Simulation summary

The (11-20) surface of ErRhSn (space group P-62m) (ending in 2 Er over Sn) was studied in r2SCAN meta-GGA, where its work function Φ equals 3.45 eV.
The (112̄3) surface of Zr₇Ba₂O₁₆ (space group #148) (terminated by 2 O over 3 O, from the bulk band edges) was studied in HSE06 hybrid DFT, where its ionisation energy equals 7.19 eV.